Simulation summary

one-shot HSE06 on r2SCAN+rVV10 orbitals and geometries gives a freestanding HfO₂ membrane with (110) faces and 6 cation layers, derived from the tetragonal P42/nmc polymorph (indexed to lattice parameters 3.6, 3.6 and 5.2 Å, both faces N-substituted, each with 1 × (2 N for 3 O) per 26 Å² cell) (remark: this method missed its lab check; it may have no barrier to the lower form; only metastable; the k-mesh can miss a band edge) an ionisation energy (from the bulk band edge, mean of both faces) of 9.21 eV. HSE06 on r2SCAN+rVV10 geometries predicts that a free-standing (110) film of 4 cation layers cut from tetragonal (P42/nmc) Hf0.5Zr0.5O2 (indexed on a 3.6 × 3.6 × 5.2 Å cell, Hf and Zr in alternate planes, with 2 × (O replaced by 2 F) on each face per 26 Å² cell) (remark: not checked against measurements; the film left that phase as it relaxed, and what it became depends on the search; the k-mesh can miss a band edge) has an ionisation energy (mean of both faces) of 8.54 eV, an electron affinity (mean of both faces) of 2.95 eV and a computed band gap (counting any surface states) of 5.6 eV. r2SCAN+rVV10 predicts that a freestanding (111)-oriented monoclinic ZrO₂ (P21/c) thin film with a thickness of 2 cation layers (4 O removed per 49 Å² of each surface, with 2 F added in place of each) (remark: the same calculation in HSE06 missed its lab check; the k-mesh can miss a band edge) has an ionisation energy (from the bulk band edge, mean of both faces) of 10.02 eV.